Computed values

When an O atom (neighbours In at 2.11 Å (which has 5 O), In at 2.25 Å (6 O), In at 2.27 Å (6 O), In at 2.39 Å (6 O)) in amorphous InGaZnO4 (cooled at 270 K/ps) (defect-free, quenched sample 3) is calculated with HSE06 ΔSCF on r²SCAN geometries (remark: not checked against measurements; a learned potential made the glass), the core-electron binding energy shift ΔCEBE of O 1s from the O mean in the defect-free film is -0.29 eV.